Calculated properties

Formula & Symmetry & System & Functional & Remark & Result \\
\hline
one additional F atom incorporated in an amorphous Ti$_{37}$Al$_{27}$C$_{36}$ matrix & - & in one cell, at the most stable site, with nearby atoms Al 1.90, Ti 2.14, Ti 2.38 Å away & r²SCAN & a most stable site has a host atom moved to another place, and a lower one may have been missed; a learned potential made the glass & Bader charge Q$_{B}$ of fluorine -0.93 e; approximate partial atomic volume of fluorine -1.5 Å3; Δr$_{max}$ over all host atoms (found for C) 3.39 Å \\
Ru substituting for Ti at the (113) twin boundary in C54 TiSi2 & - & most stable site, one solute atom per 0.72 nm², with a the shortest axis and c the longest & r²SCAN & - & nearest Si neighbor distance of the Ru solute 2.39 Å; nearest Ti neighbor distance of the Ru solute 3.10 Å; q$_{Bader}$ of the Ru solute -1.01 e; ruthenium solute atomic volume from Voronoi analysis 13.7 Å3 \\
(2×2)-O/Ru(0001) (0.25 ML, hcp hollow) & - & C atom (bonded to 3 H and C; one of 6 alike) of intact adsorbed SiH2(NHtBu)2, adsorption density 0.57 nm⁻² & RPBE ΔSCF on r2SCAN+rVV10 geometries & its lab check passed, but had no case like this; at best metastable, as a reacted form is lower & C 1s binding energy (referenced to the Fermi level, calibrated to one measured line) 284.41 eV \\
AlSb & F-43m & Mo on Al's site, charge +1, 2 unpaired electrons & r²SCAN & - & Mo self-force constant along the softest principal axis 11.4 eV/Å²; intermediate principal on-site spring constant k$_{mid}$ of molybdenum 11.6 eV/Å²; on-site force constant of Mo along the stiffest direction 11.6 eV/Å² \\
a Si vacancy with added 2 H near the interface of pseudomorphic Si0.75Ge0.25 on Si(001) & - & 3.4 Å into the Si0.75Ge0.25 from interface 1 & HSE06 & one site in one model; one charge is only metastable; this method missed its lab check & thermodynamic charge-state transition energy (-1/-2) from the valence band top of Si$_{0.75}$Ge$_{0.25}$ 1.10 eV \\
hexagonal InN (P63mc) with Se substituting for 6.25% of the N atoms (2.0×10²¹ cm⁻³) & - & periodic dopants in charge state q = 0, undoped lattice parameters from r2SCAN, w/o SOC & HSE06 on r2SCAN geometries & not checked against measurements & electron Fermi energy referenced to the conduction band edge 2.104 eV \\
the reaction (CH3)2NNH2* → N(CH3)2* + NH2* on Rh(111) precovered with 7.9 NH per nm² & - & 1.01 nm² cell & rev-vdW-DF2 & this method missed its lab check on clean surfaces' barriers; the layer rearranges into a higher form than its reference, and a lower one may exist & activation barrier relative to the adsorbed reactant 1.30 eV; transition-state energy relative to the gas-phase reactant 0.65 eV \\
(2×1)-reconstructed Si(001) with all other surface sites left bare & - & band of the Si-H stretch of SiH bonded to three Si (2 modes per cell) at the reacting site before the step H* + H* → H2(g) (at the two atoms of one dimer (Si-H and Si-H)), supercell cross-section 2.4 nm² & r2SCAN+rVV10 & not checked against measurements & out-of-plane IR intensity per cell 26 km/mol \\
clean Mo(110) & - & ordered monolayer of the carboxylic acid C12H22O2 (R-COOH → RCOO* + ½ H2, R = undec-10-enyl), packing density 3.58 molecules/nm², 1 per supercell & optB88-vdW on rev-vdW-DF2 geometries & this kind of calculation missed its lab check; such changes were mostly too negative; noisy by about 0.05 eV; a carboxylate has bent over, and binds through its carbon too & work-function modification Δϕ due to the coating -0.55 eV \\
single Hf-for-Ta substitution 3.7 Å deep in the N-terminated ε-TaN(10-11) slab & - & - & rev-vdW-DF2 & - & Hf height above the topmost atoms of the clean surface -3.69 Å; displacement Δr of Hf from its nominal lattice site 0.01 Å; distance from the hafnium atom to its nearest nitrogen neighbor 2.18 Å; distance from the hafnium atom to its nearest tantalum neighbor 2.94 Å; AIM atomic charge q_Hf 1.89 e; greatest distance moved by a host atom 0.06 Å \\
gaseous PMe2(NEtMe) & - & name: (ethylmethylamino)dimethylphosphine & PBE0-D3(BJ)//ωB97X-D3(BJ) & not checked against measurements & vertical ionization energy 7.94 eV; adiabatic ionization energy (AIE) 6.90 eV \\
amorphous oxide of Ga and Zn in the atomic ratio 2:1 & - & 11 non-hydroxyl O atoms (those within 4 Å of the defect) at interstitial H (charge +1; as a hydroxyl; nearest metals Zn at 2.4 Å, Ga at 2.4 Å, Ga at 2.6 Å, Zn at 2.6 Å and Ga at 2.8 Å) & r²SCAN & not checked against measurements; a learned potential made the glass; includes a lasting rearrangement of the glass; without the cell's charged background, about 0.2 eV higher per unit of positive charge & site-averaged initial-state O 1s CLBE shift relative to the same sites without the defect -0.03 eV \\